Task: estimate the GGA-PBEsol result for BaTeF6 [Fdd2] (-2% uniaxial strain along [010]) (remark: doubtful).
Answer: reciprocal of the direction-averaged inverse hole effective mass 5.049 m_0

Task: estimate the GGA-PBEsol result for LiAuO2 [No. 15] (remark: doubtful).
Answer: reciprocal of the direction-averaged inverse hole effective mass 1.659 m_0

Task: estimate the GGA-PBE result for PbFCl-type SrFBr ([110] axis strained uniaxially by -1%) (remark: doubtful).
Answer: reciprocal of the direction-averaged inverse hole effective mass 1.217 m_0

Task: estimate the PBE+D3(BJ) result for InAlS3 [No. 8] ([010] axis strained uniaxially by -3%).
Answer: reciprocal of the direction-averaged inverse hole effective mass 0.585 m_0, strain-induced change in total energy 5.641 meV/atom and uniaxial stress (tension positive) -2.974 GPa

Task: estimate the AM05 result for cubic SrTiO3 [Pm-3m] (-4.5% biaxial strain in the (111) plane).
Answer: reciprocal of the direction-averaged inverse hole effective mass 1.103 m_0

Q: What does PBE+D3 give for ordered GaTe0.25Se0.5S0.25 [No. 160]?
A: The reciprocal of the direction-averaged inverse hole effective mass is 0.292 m_0.

Task: estimate the r²SCAN result for ordered Hf0.5Zr0.5GeO4 [No. 82] ((001) in-plane biaxial strain of -3%, no out-of-plane cell relaxation) (remark: doubtful).
Answer: reciprocal of the direction-averaged inverse hole effective mass 1.393 m_0 and strain-induced change in total energy 40.02 meV/atom

Task: estimate the PW91 result for Na4BaS2Cl2 [P4/mmm].
Answer: reciprocal of the direction-averaged inverse hole effective mass 1.374 m_0